Calculated properties

Formula	System	Theory	r(Al–Br) for the bond being formed [Å]	Mayer bond order of the developing aluminum–bromine bond
transition state for gas-phase ligand exchange between SiH₂Br₂ and AlH₃ to give SiH₃Br and AlH₂Br	singlet path	ωB97X-D3(BJ)	2.38	0.71